r²SCAN+rVV10 run on fluorinated α-Al2O3(0001) with 10.2×10¹⁴ F/cm², ligand transfer F* + Al(CH3)3 → CH3* + AlF(CH3)2, which hands CH3 to a top Al atom (originally bonded to 2 O and 2 F; already with 2 CH3 in place of as many F), 1.37 nm² cell (remark: not checked against measurements; a state may be metastable; the starting surface has a lower form) finished: energy of reaction from isolated reactants to desorbed products, with the surface in its most stable structure found = 1.21 eV
HSE06-D3(BJ)//r²SCAN+rVV10 run on β2 phase of the otherwise clean GaAs(001)-(2×4) surface, reaction Al(CH3)2* → AlCH3* + CH3* (decomposition of an adsorbed fragment; the group's CH3 moves to a surface Ga atom that is two bonds from its site, and its Al atom bonds to a surface As atom that is bonded to its site) at a threefold atom at the trench's edge and the dimer atom that it bears (Ga-CH3 and As-Al(CH3)2), 2.55 nm² cell (remark: not checked against measurements; the surface rearranged as it relaxed) finished: energy change of the reaction = 0.55 eV
r²SCAN+rVV10//rev-vdW-DF2 run on reaction Ti(CH2)(CH3)Cp2* → Ti(CH3)Cp2* + CH2* on Si/Ti-terminated Ti5Si3(0001) (remark: this method puts whole depositions too far uphill; a bond is so stretched that an adsorbate may be little more than its pieces; run without spin, with rev-vdW-DF2's change with spin added; the program warned about an electronic state; an adsorbate's ring lies on the surface, and has nearly left its metal) finished: surface reaction energy ΔE, each adsorbate in its own cell = -1.89 eV
RPBE//rev-vdW-DF2 run on the reaction OCCH2CC(O)O* → CCH2CC(O)O* + O* on Ir(100) (remark: not checked against measurements) finished: surface reaction energy ΔE, each adsorbate in its own cell = 0.12 eV
HSE06-D3(BJ)//r²SCAN+rVV10 with a ωB97M-V cluster correction run on otherwise H-covered Ge(001)-2×1, reaction InCl3(g) → InCl2* + Cl* (dissociative adsorption) at the two atoms of one dimer (bare Ge and bare Ge), 2.56 nm² cell (remark: not checked against measurements) finished: E(product) − E(separated reactants) = -2.46 eV
PBE0-D3(BJ) on r²SCAN+rVV10 geometries run on glassy GeSe2, reaction Ge-Se + H2S → Ge-SH + H-Se of one molecule with one Ge-Se bond, lowest found in a search over such bonds (remark: the same calculation in r2SCAN+rVV10 missed its lab check on reaction energies; a learned potential made the glass) finished: ΔrE relative to the infinitely separated molecule and glass, negative if exoergic = -0.27 eV
optB88-vdW//rev-vdW-DF2 run on elementary step Si3H8* + I* → SiH3SiH2SiH2* + HI* on hexagonal MoSi2(10-11) with Si termination (remark: not checked against measurements; the surface itself rearranges; a bond is so stretched that an adsorbate may be little more than its pieces) finished: surface reaction energy ΔE, each adsorbate in its own cell = 0.68 eV
RPBE//rev-vdW-DF2 run on SiCl4* dissociation into SiCl3* and Cl* on the Si-terminated (112) surface of tetragonal WSi2 with 2.4 preadsorbed O atoms per nm², 1.24 nm² cell (remark: not checked against measurements; the layer rearranges into a lower form than its reference; the surface itself rearranges; the layer has a lower arrangement that the search missed) finished: surface reaction energy ΔE, each adsorbate in its own cell = -1.47 eV
rev-vdW-DF2 run on SiFI3(ads) → SiI3(ads) + F(ads) on C54-TiSi2(131) (Si/Ti termination, a < b < c) (remark: not checked against measurements; an adsorbate has partly split; close to its periodic image, so may depend on the cell's size) finished: surface reaction energy ΔE, each adsorbate in its own cell = -1.06 eV
HSE06-D3(BJ)//r²SCAN+rVV10 with a ωB97M-V cluster correction run on Si(100)-(2×1):Cl with one Cl on each dimer atom, etch step (*O)2(*SiCl)SiCl + Cl(g) → (*O)2SiCl2 + *SiCl• (Cl• breaking the Si-Si dimer bond; O inserted in two of its back bonds), 1.18 nm² cell (remark: not checked against measurements; its electronic state is in doubt; without the halogen atom's spin-orbit coupling) finished: energy of the product relative to the separated reactants = -2.05 eV
ωB97M-V//r²SCAN+rVV10 run on fluorinated monoclinic HfO2(-111) surface at a F coverage of 18.3 nm⁻², ligand transfer F* + CH3COOH → CH3COO* + HF, which hands CH3COO to a top Hf atom (originally bonded to 5 F and 3 O), 1.31 nm² cell (remark: not checked against measurements; other bonds change too; the ligand ends on another atom; the starting site has a lower form; the surface is metastable, as it has a lower form) finished: reaction energy ΔE = E(separated products) − E(separated reactants) = -0.70 eV
ωB97M-V//r²SCAN+rVV10 run on LiF(100), ligand transfer F* + B(NMe2)3 → NMe2* + BF(NMe2)2, which hands NMe2 to a top Li atom (originally bonded to 5 F), 1.18 nm² cell (remark: not checked against measurements; a surface atom is also pulled from its site; the product has a lower form) finished: reaction energy ΔE = E(separated products) − E(separated reactants) = 3.19 eV, reaction energy of the product desorption step = 0.90 eV
r²SCAN+rVV10//rev-vdW-DF2 run on reaction cyclo[CH2CHCHCHCHCH]* → C6H6* + H* on Al/Ru-terminated RuAl(110) (remark: not checked against measurements; the slab's lower magnetic state isn't used) finished: surface reaction energy ΔE, each adsorbate in its own cell = -0.67 eV
optB88-vdW//rev-vdW-DF2 run on bond-breaking step CH3CH2I* → CH2CH2I* + H* on oxygen-precovered ruthenium (0001), 9.8 O nm⁻², 1.02 nm² cell (remark: not checked against measurements) finished: surface reaction energy ΔE, each adsorbate in its own cell = 0.83 eV
r²SCAN+rVV10//rev-vdW-DF2 run on the reaction acac* + NH3* → Hacac* + NH2* on Rh(100), Hacac: acetylacetone (enol), acac: acetylacetonate (remark: not checked against measurements) finished: surface reaction energy ΔE, each adsorbate in its own cell = -0.24 eV
RPBE//rev-vdW-DF2 run on the reaction NiI2* → NiI* + I* on Al-terminated NiAl(100) (remark: this method puts whole depositions too far uphill) finished: surface reaction energy ΔE, each adsorbate in its own cell = -0.22 eV
optB88-vdW//rev-vdW-DF2 run on CN* → C* + N* on C-precovered Mo(321) (9.0 C atoms/nm²), 1.11 nm² cell (remark: not checked against measurements; the surface itself rearranges; the search may have missed a lower arrangement of the layer; may include a further rebuilding of the surface) finished: surface reaction energy ΔE, each adsorbate in its own cell = -0.52 eV
rev-vdW-DF2 run on the reaction Co(iPr-dad)* → Co(CH3CH(CH3)NCHCNCH(CH3)CH3)* + H* on Co/Si-terminated CoSi2(110), iPr-dad: 1,4-diisopropyl-1,4-diazabutadiene (remark: this method puts whole depositions too far uphill) finished: surface reaction energy ΔE, each adsorbate in its own cell = 0.25 eV
RPBE//r²SCAN+rVV10 run on α-cristobalite SiO2(101) slab terminated by 4.9 single Si–OH groups per nm² of surface, etch step (*CH2)2(*O)SiF + CH3F(g) → (*CH2)2SiF2 + *OCH3 (CH3F breaking the Si-O back bond; CH2 in place of two of the site's O neighbours), 1.63 nm² cell (remark: not checked against measurements) finished: energy change on forming the product from the separated reactants = 1.41 eV
rev-vdW-DF2 run on reaction ZrBr4* + Al* → ZrBr3* + AlBr* on Al-terminated D023-ZrAl3(110) (remark: this method puts whole depositions too far uphill) finished: surface reaction energy ΔE, each adsorbate in its own cell = 0.71 eV
rev-vdW-DF2 run on the reaction SiH3Cl* → SiH2Cl* + H* on Co/Si-terminated CoSi(100) precovered with 8.5 Cl per nm², 1.17 nm² cell (remark: not checked against measurements; the surface itself rearranges; an adsorbed state may be short-lived; the layer rearranges into a higher form than its reference, and a lower one may exist) finished: surface reaction energy ΔE, each adsorbate in its own cell = 0.37 eV
RPBE//r²SCAN+rVV10 run on clean (0001) face of hexagonal-phase La2O3, etch step (*Br)3(*O)2(*OH)2La → the surface without it + LaBr3(g) (LaBr3 leaving; once the site has reacted with 3 HBr), 1.20 nm² cell (remark: not checked against measurements; other bonds change too) finished: ΔE to the separated products = 2.02 eV
r²SCAN+rVV10 run on amorphous In2O3, reaction In-O + HCl → In-Cl + H-O of one molecule with one In-O bond, at one 2.24 Å bond picked as typical, with the attacked In bonded to 6 O, and the leaving O to 4 In at angles of 90°, 110° and 167° to the bond (remark: this method missed its lab check on reaction energies; a learned potential made the glass; other bonds change too; the search is unsure in glasses with a metal; the molecule falls apart with no barrier; includes a lasting rearrangement of the glass) finished: ΔrE relative to the infinitely separated molecule and glass, negative if exoergic = 1.31 eV
r²SCAN+rVV10 run on otherwise clean Si0.5Ge0.5(001)-2×1, strained to the lattice of Si (−2.0%), reaction BCl* → B* + Cl* (decomposition of an adsorbed fragment; the group's Cl moves to a surface Ge atom that is bonded to its site) bridging neighbouring atoms of two dimers in one row (Si and Si), 2.36 nm² cell (remark: not checked against measurements; a state with two lone dangling bonds may have a lower, spin-polarized form; one random arrangement of the alloy; the reference surface relaxed to a lower form) finished: energy change of the reaction = 0.41 eV
rev-vdW-DF2 run on H-elimination step cyclo[CH2CH2CH2CH2CH]* → cyclo[CH2CH2CH2CHCH]* + H* on an Cu(111) slab (remark: not checked against measurements) finished: surface reaction energy ΔE, each adsorbate in its own cell = -0.15 eV
r²SCAN on r²SCAN+rVV10 geometries run on P-doped silica glass (PSG, atomic P/Si = 1/8, Si32P4O74 supercell), reaction P-O + H2S → P-SH + H-O of one molecule with one P-O bond, at one 1.59 Å bond picked for a low transition state and for a low product, with the attacked P bonded to 4 O, and the leaving O to 1 P and 1 Si at an angle of 136° to the bond (remark: the same calculation in r2SCAN+rVV10 missed its lab check on reaction energies; the glass is a bond-switching model) finished: ΔrE relative to the infinitely separated molecule and glass, negative if exoergic = 0.14 eV
rev-vdW-DF2 run on Ti–I bond cleavage in TiI* on Al-terminated Al3Ti(110) precovered to 5.7 Al(CH3) per nm², 1.4 nm² cell (remark: this method puts whole depositions too far uphill; the layer rearranges into a lower form than its reference; the layer has a lower arrangement that the search missed; the search may have missed a lower arrangement of the layer) finished: surface reaction energy ΔE, each adsorbate in its own cell = 0.25 eV
PBE0-D3(BJ) on r²SCAN+rVV10 geometries run on glassy GeSe, reaction Ge-Se + NH3 → Ge-NH2 + H-Se of one molecule with one Ge-Se bond, at one 2.4 Å bond picked as typical, with the attacked Ge bonded to 2 Se and 2 Ge, and the leaving Se to 2 Ge at an angle of 96° to the bond (remark: the same calculation in r2SCAN+rVV10 missed its lab check on reaction energies; a learned potential made the glass; other bonds change too; the attacked bond doesn't fully break) finished: ΔrE relative to the infinitely separated molecule and glass, negative if exoergic = 1.39 eV
rev-vdW-DF2 run on the reaction CH3NH* → CH3* + NH* on Al-terminated Ni2Al3(10-11) (remark: not checked against measurements) finished: surface reaction energy ΔE, each adsorbate in its own cell = -0.73 eV
rev-vdW-DF2 run on the reaction AlH(acac)* → AlH* + acac* on Pt(111), acac: acetylacetonate (remark: this method puts whole depositions too far uphill; a pose with a barely broken bond is lower) finished: surface reaction energy ΔE, each adsorbate in its own cell = 1.17 eV
r²SCAN on r²SCAN+rVV10 geometries run on B- and P-doped silica glass with B:P:Si = 3:2:14 (simulated as Si28B6P4O75), reaction P=O + H2 → P(H)-OH of one molecule with one P=O bond, at one 1.46 Å bond picked as typical, with the attacked P bonded to 4 O, and the double bond's O to 1 P (remark: the same calculation in r2SCAN+rVV10 missed its lab check on reaction energies; the glass is a bond-switching model) finished: ΔrE relative to the infinitely separated molecule and glass, negative if exoergic = 0.70 eV
HSE06-D3(BJ)//r²SCAN+rVV10 run on hydroxylated wz-ZnO ((10-10)) with surface densities of 3.0 terminal OH, 3.0 bridging OH and 3.0 H2O per nm², reaction O-H* + SiH(NMe2)3 → O-SiH(NMe2)2* + HNMe2 (first ligand exchange), 1.34 nm² cell (remark: not checked against measurements; the by-product is still bonded) finished: reaction energy ΔE, separated reactants → adsorbed products (before desorption) = -0.41 eV, E_des (product) = 0.05 eV